Simulation summary

Pt2Mo-type VNi<sub>2</sub> (space group Immm) (-3% strain applied along the [010] axis) was studied in MS2, where its electronic DOS in a window of about ±0.2 eV centered on the Fermi energy equals 0.833 states/eV per atom and its average v<sub>F</sub> equals 3.401 10⁵ m/s.
Within GGA-PBE, HfRuSe4 (space group P4/mmm) is found to have an electronic DOS in a window of about ±0.2 eV centered on the Fermi energy of 0.347 states/eV per atom.
Within PW91, AgCuAl<sub>2</sub> (space group Pmm2) is found to have an electronic DOS in a window of about ±0.2 eV centered on the Fermi energy of 0.244 states/eV per atom and an average v<sub>F</sub> of 8.482 10⁵ m/s.
Within GGA-PBEsol, In<sub>3</sub>Al<sub>2</sub>NSb<sub>4</sub> (space group R3m) is found to have an electronic DOS in a window of about ±0.2 eV centered on the Fermi energy of 0.113 states/eV per atom.
As measured, Ni (Fm-3m) has a shear modulus of 78 GPa (approximate), a Young's modulus of 210 GPa (298 K) and a C11 of 247 GPa (fcc). Within r²SCAN, Ni (space group Fm-3m) is found to have an electronic DOS in a window of about ±0.2 eV centered on the Fermi energy of 1.266 states/eV per atom, an average v<sub>F</sub> of 3.458 10⁵ m/s, a near-E<sub>F</sub> spin polarization of -77.58 %, a G<sub>H</sub> of 104.9 GPa, an aggregate Young's modulus Y (VRH) of 270.7 GPa and a C11 of 304.2 GPa.
Si3CGe2 (space group P3m1) was studied in revPBE, where its electronic DOS in a window of about ±0.2 eV centered on the Fermi energy equals 0.126 states/eV per atom.
HfTi<sub>4</sub>N<sub>5</sub> (space group I4/m) (+3% strain applied along the [001] axis) was studied in vdW-DF-cx, where its electronic DOS in a window of about ±0.2 eV centered on the Fermi energy equals 0.426 states/eV per atom.
Within r²SCAN, LaMnRuSi2 (space group I-4m2) (+3% uniaxial strain along [100], other dimensions held) is found to have an electronic DOS in a window of about ±0.2 eV centered on the Fermi energy of 0.324 states/eV per atom, a near-E<sub>F</sub> spin polarization of 23.25 % and a largest on-site spin moment of 3.167 Bohr magnetons.
CoBiTe (space group P2/m) (+1.2% strain applied along the [100] axis) was studied in GGA-PBE, where its electronic DOS in a window of about ±0.2 eV centered on the Fermi energy equals 0.566 states/eV per atom, its E(ε) − E(0) equals 0.884 meV atom⁻¹ and its uniaxial stress σ (positive in tension) equals 0.987 GPa.
Within GGA-PBEsol, Ru3Ir (space group Pmm2) is found to have an electronic DOS in a window of about ±0.2 eV centered on the Fermi energy of 0.787 states/eV per atom and an average v<sub>F</sub> of 5.948 10⁵ m/s.
BaPd2As2 (space group I4/mmm) (started as C2/m) was studied in PW91 (remark: doubtful), where its electronic DOS in a window of about ±0.2 eV centered on the Fermi energy equals 0.456 states/eV per atom.
Li2Cl3 (space group R-3c) was studied in PBE+D3(BJ), where its electronic DOS in a window of about ±0.2 eV centered on the Fermi energy equals 0.715 states/eV per atom.
Within PBEsol+D3(BJ), AlPN2 (space group P-6m2) (on the lattice of AlBN2) is found to have an electronic DOS in a window of about ±0.2 eV centered on the Fermi energy of 0.319 states/eV per atom and an average v<sub>F</sub> of 6.961 10⁵ m/s.
Within SCAN, TiWO<sub>5</sub> (space group Amm2) is found to have an electronic DOS in a window of about ±0.2 eV centered on the Fermi energy of 0.062 states/eV per atom.
CSi<sub>3</sub> (space group P-4m2) was studied in BLYP, where its electronic DOS in a window of about ±0.2 eV centered on the Fermi energy equals 0.107 states/eV per atom.
Within GGA-PBEsol, AgIn (space group P3m1) (uniaxial [0001] strain of +1.6%, laterally clamped) (remark: doubtful) is found to have an electronic DOS in a window of about ±0.2 eV centered on the Fermi energy of 0.322 states/eV per atom.
Within GGA-PBEsol, simple cubic elemental bismuth is found to have an electronic DOS in a window of about ±0.2 eV centered on the Fermi energy of 0.543 states/eV per atom and an average v<sub>F</sub> of 17.36 10⁵ m/s.
Within DFT-LDA, AlW3 (space group Fm-3m) is found to have an electronic DOS in a window of about ±0.2 eV centered on the Fermi energy of 0.803 states/eV per atom and an average v<sub>F</sub> of 4.939 10⁵ m/s.
Within GGA-PBEsol, D022 tantalum trialuminide (space group I4/mmm) is found to have an electronic DOS in a window of about ±0.2 eV centered on the Fermi energy of 0.157 states/eV per atom and an average v<sub>F</sub> of 3.431 10⁵ m/s.
PtTe (space group P6<sub>3</sub>/mmc) was studied in AM05 (remark: doubtful), where its electronic DOS in a window of about ±0.2 eV centered on the Fermi energy equals 0.604 states/eV per atom and its average v<sub>F</sub> equals 5.881 10⁵ m/s.
Within GGA-PBEsol, Ba<sub>2</sub>BiNbO<sub>6</sub> (space group P4/mmm) is found to have an electronic DOS in a window of about ±0.2 eV centered on the Fermi energy of 0.131 states/eV per atom.
ScNbMo2Fe2 (space group Imm2) (-0.5% [010] uniaxial strain) was studied in GGA-PBEsol, where its electronic DOS in a window of about ±0.2 eV centered on the Fermi energy equals 1.103 states/eV per atom, its E(ε) − E(0) equals 0.381 meV atom⁻¹ and its uniaxial stress σ (positive in tension) equals -1.216 GPa.
In<sub>3</sub>NSb<sub>2</sub> (space group I-4m2) was studied in LAK, where its electronic DOS in a window of about ±0.2 eV centered on the Fermi energy equals 0.220 states/eV per atom.
RuRh (space group Cmmm) was studied in GGA-PBEsol, where its electronic DOS in a window of about ±0.2 eV centered on the Fermi energy equals 1.708 states/eV per atom and its average v<sub>F</sub> equals 3.958 10⁵ m/s.